DFT results

Crystal, Symmetry, System, Theory, Remark, Result
Sr2ZrOsO6, P4/mmm, -, GGA-PBEsol, -, electronic DOS in a window of about ±0.2 eV centered on the Fermi energy 0.325 states/eV per atom; spin polarisation in the vicinity of the Fermi level 3.17 %; largest atomic spin magnetic moment 0.195 Bohr magnetons
ordered PdNiGe0.5Si1.5, Pm, "(001) biaxial strain, ε = -1%", GGA-PBEsol, -, electronic DOS in a window of about ±0.2 eV centered on the Fermi energy 0.340 states/eV per atom; ΔE vs. the undeformed cell 2.257 meV/atom; mean in-plane stress σ∥ (positive = tensile) -2.538 GPa
BaPbO2S, P4/mmm, at 3 GPa, GGA-PBE, doubtful, electronic DOS in a window of about ±0.2 eV centered on the Fermi energy 0.244 states/eV per atom
NiAl2B6, R-3m, -, r²SCAN, -, electronic DOS in a window of about ±0.2 eV centered on the Fermi energy 0.265 states/eV per atom
Cu1 Ni2 Sn1, F-43m, under 2 GPa, GGA-PBE, -, electronic DOS in a window of about ±0.2 eV centered on the Fermi energy 0.567 states/eV per atom; Fermi-surface average of vF 6.067 10⁵ m/s
Nb2VCN2, P-3m1, -, SCAN, -, electronic DOS in a window of about ±0.2 eV centered on the Fermi energy 0.637 states/eV per atom; spin polarisation in the vicinity of the Fermi level 51.46 %; largest atomic spin magnetic moment 1.801 Bohr magnetons
Ni3 Pt1 Si4, Pm, "(001) biaxial strain, ε = -1.5%", GGA-PBEsol, -, electronic DOS in a window of about ±0.2 eV centered on the Fermi energy 0.288 states/eV per atom; ΔE vs. the undeformed cell 5.962 meV/atom; mean in-plane stress σ∥ (positive = tensile) -5.002 GPa
Hf1 N3 Ti1 V1, P3m1, under 16 GPa, GGA-PBEsol, -, electronic DOS in a window of about ±0.2 eV centered on the Fermi energy 0.460 states/eV per atom
Al3 Ni2 Pt1, Fmm2, [100] axis strained uniaxially by +1.2%, GGA-PBEsol, -, "electronic DOS in a window of about ±0.2 eV centered on the Fermi energy 0.393 states/eV per atom; ΔE vs. the undeformed cell 1.195 meV/atom; uniaxial stress (+ tensile, − compressive) 2.469 GPa"
ordered Ru3Ge0.5Si0.5, P4/mmm, -, DFT-LDA, -, electronic DOS in a window of about ±0.2 eV centered on the Fermi energy 1.737 states/eV per atom; largest atomic spin magnetic moment 0.000 Bohr magnetons
TmHg, Pm-3m, -, r²SCAN, -, electronic DOS in a window of about ±0.2 eV centered on the Fermi energy 3.942 states/eV per atom; Fermi-surface average of vF 1.053 10⁵ m/s; spin polarisation in the vicinity of the Fermi level -87.90 %; largest atomic spin magnetic moment 1.444 Bohr magnetons
Ge1 Mo1 Si1, I4mm, -, GGA-PBEsol, -, electronic DOS in a window of about ±0.2 eV centered on the Fermi energy 0.135 states/eV per atom
CoNi3Ge2Si2, Pm, "+1.5% biaxial strain in the (001) plane, other dimensions held", GGA-PBEsol, -, electronic DOS in a window of about ±0.2 eV centered on the Fermi energy 0.296 states/eV per atom; ΔE vs. the undeformed cell 6.911 meV/atom; mean in-plane stress σ∥ (positive = tensile) 5.742 GPa
C3 N1 Ti4, Pm-3m, -, r2SCAN+rVV10, -, electronic DOS in a window of about ±0.2 eV centered on the Fermi energy 0.198 states/eV per atom
La1 O2 Se1 Ti1, P4/mmm, -, AM05, -, electronic DOS in a window of about ±0.2 eV centered on the Fermi energy 0.364 states/eV per atom
In1 Pd2 Sb1, Pmma, -, GGA-PBE, -, electronic DOS in a window of about ±0.2 eV centered on the Fermi energy 0.458 states/eV per atom
ordered Pd2Ge0.5Si0.5, P-6m2, under 2.5 GPa, AM05, -, electronic DOS in a window of about ±0.2 eV centered on the Fermi energy 0.458 states/eV per atom
PtHg2, P4/mmm, -1.5% uniaxial strain along [110], vdW-DF2, -, "electronic DOS in a window of about ±0.2 eV centered on the Fermi energy 0.309 states/eV per atom; ΔE vs. the undeformed cell 0.593 meV/atom; uniaxial stress (+ tensile, − compressive) -0.372 GPa"
ZrMoPCl, Pmm2, -, r²SCAN, -, electronic DOS in a window of about ±0.2 eV centered on the Fermi energy 0.420 states/eV per atom; Fermi-surface average of vF 2.873 10⁵ m/s
Fe1 Ru1, Cmmm, -, GGA-PBE, -, electronic DOS in a window of about ±0.2 eV centered on the Fermi energy 1.278 states/eV per atom; Fermi-surface average of vF 3.622 10⁵ m/s; spin polarisation in the vicinity of the Fermi level 5.86 %; largest atomic spin magnetic moment 2.652 Bohr magnetons
Bi3 Cl3 Sr2 Zr2, Amm2, -, TPSS, -, electronic DOS in a window of about ±0.2 eV centered on the Fermi energy 0.288 states/eV per atom
Nb1 O6 Sr2 V1, P4/mmm, "(001) biaxial strain, ε∥ = -2.25%, ε⊥ = 0", GGA-PBE, -, electronic DOS in a window of about ±0.2 eV centered on the Fermi energy 0.307 states/eV per atom; spin polarisation in the vicinity of the Fermi level 44.00 %; largest atomic spin magnetic moment 1.073 Bohr magnetons; ΔE vs. the undeformed cell 16.00 meV/atom; mean in-plane stress σ∥ (positive = tensile) -9.248 GPa
simple cubic elemental bismuth, -, -, DFT-LDA, -, electronic DOS in a window of about ±0.2 eV centered on the Fermi energy 0.545 states/eV per atom; Fermi-surface average of vF 17.04 10⁵ m/s
IrCu3, Pmm2, on the lattice of IrCo3, GGA-PBEsol, doubtful, electronic DOS in a window of about ±0.2 eV centered on the Fermi energy 0.709 states/eV per atom
niobium(III) nitride, P63mc, -, GGA-PBE, -, electronic DOS in a window of about ±0.2 eV centered on the Fermi energy 0.295 states/eV per atom; Fermi-surface average of vF 3.216 10⁵ m/s; relative energy E_rel vs. the P63/mmc (form 1) polymorph 197.4 meV/atom
FeNiB2, Pmc21, +1.6% uniaxial strain along [010], DFT-LDA, doubtful, electronic DOS in a window of about ±0.2 eV centered on the Fermi energy 0.237 states/eV per atom
C2 Mo1 Ti1 W1, R3m, -, GGA-PBEsol, -, electronic DOS in a window of about ±0.2 eV centered on the Fermi energy 0.665 states/eV per atom
Se4 Sn1 V1, P3m1, -, DFT-LDA, -, electronic DOS in a window of about ±0.2 eV centered on the Fermi energy 0.440 states/eV per atom; spin polarisation in the vicinity of the Fermi level 67.36 %; largest atomic spin magnetic moment 1.173 Bohr magnetons
O4 Ru1 V1, Cmmm, "(001) biaxial strain, ε = +1%", PBEsol+U, -, electronic DOS in a window of about ±0.2 eV centered on the Fermi energy 0.570 states/eV per atom
rock-salt TaC, Fm-3m, +1.5% biaxial strain in the (110) plane, GGA-PBE, -, electronic DOS in a window of about ±0.2 eV centered on the Fermi energy 0.312 states/eV per atom; Fermi-surface average of vF 9.531 10⁵ m/s
TlSe, P63/mmc, +1% biaxial strain in the (0001) plane, PBEsol+SOC, -, electronic DOS in a window of about ±0.2 eV centered on the Fermi energy 0.520 states/eV per atom; Fermi-surface average of vF 5.429 10⁵ m/s
Ge1 Pt3 Ru1 Si3, Pm, under 16 GPa, r²SCAN, -, electronic DOS in a window of about ±0.2 eV centered on the Fermi energy 0.194 states/eV per atom